{"compound": "ZnCrO4", "space_group": "Cmcm", "method": "HSE", "calculated minimum direct band gap [eV]": 3.38}
{"compound": "NaAlO2", "space_group": "P6_3/mmc", "method": "r²SCAN", "bulk modulus K [GPa]": 149}
{"compound": "ReOs2Al3Ge2", "space_group": "P4mm", "method": "r²SCAN", "volume [Å^3/atom]": 13.9}
{"compound": "half-Heusler TiCoSb", "space_group": "F-43m", "system": "(210) surface, no spin", "method": "r²SCAN", "surface energy σ [J m-2]": 2.13}
{"compound": "MgNiO3", "space_group": "R-3", "method": "r2SCAN+rVV10", "volumetric mass density [g/cm³]": 4.73, "energy relative to competing phases [meV/atom]": 11, "cohesive energy [eV/atom]": 4.84}
{"compound": "LaGeAsO6", "space_group": "P312", "method": "r²SCAN", "E_f [eV/atom]": -2.30}
{"compound": "Lu2Ni2O7", "space_group": "Fd-3m", "system": "(110) slab, ISPIN = 1", "method": "r2SCAN+U", "E_vac − E_VBM [eV]": 4.73}
{"compound": "Li5AgIn4Al2Te12", "space_group": "I-4", "method": "r²SCAN", "volume [Å^3/atom]": 32.4}
{"compound": "Zn4SbPI2", "space_group": "I-42m", "method": "r2SCAN+rVV10", "volumetric mass density [g/cm³]": 5.02, "energy relative to competing phases [meV/atom]": 40, "cohesive energy [eV/atom]": 2.30}
{"compound": "Al2CTe", "space_group": "I-42d", "method": "r²SCAN", "magnetization M [μ_B/atom]": 0.00}
{"compound": "Mn2Ti3SnO12", "space_group": "Cmm2", "method": "r2SCANh", "E_f [eV/atom]": -2.60}
{"compound": "Mg2VO3", "space_group": "P-3m1", "system": "(10-13) slab", "method": "r²SCAN", "remark": "may be polar", "surface energy σ [J m-2]": 1.55}